Computed values

## the aqueous cleavage of the Si-N bond of SiF3-N(SiH3)2 (a cluster model of silicon nitride) by HF with H3PO4, 3 further explicit waters, etchant at 1 mol/L, its parts already together, associative path
LC-ωPBE-D3(BJ)/SMD//B3LYP-D4 results
remark: this method missed its lab check; the change with temperature is unreliable; another of the molecules may react from a side branch more easily; ωB97M-V's Si-N barriers are far below those from measured etch rates
log10 of the reaction rate per bond in 1/s from the Eyring equation at 80 °C with the preassociated etchant complex at 1 M: 6.2

## dissociation of adsorbed CH₂CHCH into adsorbed CH₂CHC and H on Pt(111)
rev-vdW-DF2 results
C–H distance in the transition state, breaking bond: 1.51 Å
imaginary frequency of the transition state (magnitude, rigid slab): 788 cm-1
Bader charge on the adsorbate in the transition state (net): -0.08 e
zero-point energy contribution to the forward activation barrier: -0.12 eV